We ran one-shot HSE06 on r2SCAN+rVV10 orbitals and geometries on a free-standing (001) film of 6 cation layers cut from monoclinic (P21/c) ZrO2 (bare) (remark: not checked against measurements) and found that its surface energy (mean of both faces) is 1.48 J/m2 and its energy relative to the bulk monoclinic (P21/c) phase is 412.2 meV per cation.
We ran r2SCAN+rVV10 on a freestanding (100)-oriented antipolar Pbca HfO2 thin film with a thickness of 12 cation layers (orientation given in the axes of a 10.0 × 5.2 × 5.0 Å cell, both faces clean) (remark: not checked against measurements) and found that its surface energy (mean of both faces) is 2.37 J/m2, its energy relative to the bulk monoclinic (P21/c) phase is 348.3 meV per cation, its energy of the crystal that it was cut from relative to the bulk monoclinic (P21/c) phase is 24.0 meV per cation and its magnitude of the difference between its faces' vacuum levels is 0.00 eV.